- CaHfV2O8 in I-4m2: DFT (r2SCAN) a 6.984 Å, unit-cell edge length c 6.129 Å
- NiAs-type AlP in P63/mmc, (10-10) surface, 9.3 Å film: DFT-LDA work function Φ 5.74 eV